DFT results

ZrMgAg<sub>2</sub>SeS<sub>3</sub> (space group Pm) by PET-MAD-S 1.6 (machine-learned potential) -> lowest optical phonon at the zone centre (negative if imaginary) 17.15 cm⁻¹
C9H8BrNO (space group P-1), at 4 GPa by r2SCAN+D3(BJ) -> lowest optical phonon at the zone centre (negative if imaginary) 70.97 cm⁻¹